Simulation summary

titanium niobium oxide (TiNbO4) [I-4m2] by r2SCAN+U → Ti-3d N(E_F) per eV per Ti atom 0.55, Nb-4d N(E_F) per eV per Nb atom 0.57, O-2p N(E_F) per eV per O atom 0.035
CeAuPb intermetallic [P63/mmc] by r2SCAN → Ce-5d N(E_F) per eV per Ce atom 0.51, Ce-4f N(E_F) per eV per Ce atom 0.20, Au-5d N(E_F) per eV per Au atom 0.056, Pb-6s N(E_F) per eV per Pb atom 0.015, Pb-6p N(E_F) per eV per Pb atom 0.15
copper chromium rhodium selenide (CuCr4RhSe8) [F-43m] by r2SCAN → Cu-3d N(E_F) per eV per Cu atom 0.12, Cr-3d N(E_F) per eV per Cr atom 0.14, Rh-4d N(E_F) per eV per Rh atom 1.03, Se-4p N(E_F) per eV per Se atom 0.26
Ca4GeP [P4/mmm] by r2SCAN → Ge-4s N(E_F) per eV per Ge atom 0.007, P-3p N(E_F) per eV per P atom 0.024